DFT results

ordered Sn₀.₅Ge₀.₅S₀.₂₅Se₀.₇₅ (Pm, monoclinic), superlattice with 4/4 periodicity by rev-vdW-DF2 (remark: doubtful: the k-points may have missed a band edge, or a crossing of bands) => mean electron effective mass 0.23 electron masses
CoCl₂, 2D sheet, two monolayers stacked with a 180° twist, chlorine above deeper-lying chlorine by DFT-PBEsol => net magnetic moment 1.00 μB per atom
ordered Ga₀.₅Al₀.₅P (P4̄m2, tetragonal) by PET-MAD-S 1.6 (machine-learned potential) => volume 20.4 Å³ per atom
ordered In₀.₅Ga₀.₅S, 2D sheet, bilayer, 180° twist, S on top of S by PBE+D3(BJ) (remark: doubtful) => electron affinity 4.79 eV
Zr3CN (R-3) by DFT-PBE => density of states within about 0.4 eV of the Fermi level 0.612 states/eV per atom
BaSrZrSnO₆ (Pmmm, orthorhombic), superlattice with 1/1 periodicity by MACE-MPA-0+D3(BJ) (machine-learned potential) => formation energy -2.96 eV per atom
ordered Ba₀.₅Sr₀.₅MoO₃ (P4/mmm, tetragonal) by DFT-PBE => calculated band gap 0.00 eV
RbAgY₂F₈ (P2/m, monoclinic), superlattice with 1/1 periodicity by SevenNet-l3i5+D3(BJ) (machine-learned potential) => volume 16.1 Å³ per atom
FeB (Cmcm, orthorhombic) by DFT-PBE => formation energy -0.38 eV per atom [measured: FeB (orthorhombic, Pnma): formation enthalpy = -71.2 kJ/mol, or -0.369 eV/atom]
Cd₂Hg₂Zn₂Se₃S₃ (Pm, monoclinic), superlattice with 1/1 periodicity by DFT-PBEsol => density 6.096 g/cm³, mean distance to the nearest neighbour 2.471 Å, lattice constant a 7.108 Å, lattice constant b 4.107 Å, lattice constant c 10.17 Å, β of the conventional cell 90.01 °
Co₄NiPtCu₂ (P2/m, monoclinic), superlattice with 2/2 periodicity by DFT-PBEsol => volume 11.4 Å³ per atom
Zn₂PI, 2D sheet, two monolayers in the same orientation, iodine above iodine by PET-MAD-S 1.6+D3(BJ) (machine-learned potential) => binding energy of the two layers 0.313 J/m²
In₂Al₄As₄BiP (P3m1, trigonal), superlattice with 1/1 periodicity by DFT-PBEsol => density of states within about 0.4 eV of the Fermi level 0.169 states/eV per atom
MnFeS₂O₈ (C2/m, monoclinic), superlattice with 1/1 periodicity by PBE+U (remark: doubtful) => hole mass (harmonic mean over directions) 8.236 m_e
CsAuTe (Pmma, orthorhombic) by DFT (r2SCAN) (remark: doubtful: it includes the strain energy of another functional's geometry) => formation energy -0.83 eV per atom
MoSe₂, 2D sheet by PBE+SOC => calculated smallest direct gap 1.459 eV